DFT results

r2SCAN+rVV10 run on low-cristobalite SiO₂(101) (single-silanol coverage: 4.9 nm⁻²), band of the O-H stretch of weakly hydrogen-bonded OH bonded to Ru and Si (one mode per cell) at the reacting site after the step O-Ru(EtCp)* + N2H4 → O-Ru(NHNH2)* + EtCpH (earlier: Ru(EtCp)(dmpd) binds at O-H and loses dmpd as Hdmpd; dmpd = 2,4-dimethylpentadienyl), 1.6 nm² supercell (remark: such values missed their lab check in r2SCAN+rVV10; the product may have lower forms; rough for a hydrogen-bonded group) finished: fundamental frequency in the Morse oscillator model = 3370 cm^-1